Calculated properties

[r²SCAN] cubic AgLuFr2F6 [Fm-3m]: closest Lu–F contact distance = 2.13 angstrom, closest Ag–F contact distance = 2.48 angstrom, closest Fr–F contact distance = 3.27 angstrom
[r²SCAN] monoclinic Fe4P3 [C2/m] (remark: metallic, and in good metals electrons carry most of the heat): B/G = 1.69, longitudinal sound velocity = 6.84 km s⁻¹, transverse sound velocity = 3.94 km s⁻¹, average sound velocity = 4.37 km s⁻¹, Debye temp. = 574 K, κph,min = 1.6 W/mK
[r²SCAN+rVV10] Sm(IO3)3·2H2O [P-1]: electron effective mass along [1−10] = 1.2 m_0, electron effective mass at 14° from [111] = 2.5 m_0, electron effective mass at 7° from [11−1] = 8.7 m_0
[HSE] orthorhombic CrCuSrTe3 [Cmcm]: calculated band gap = 0.00 eV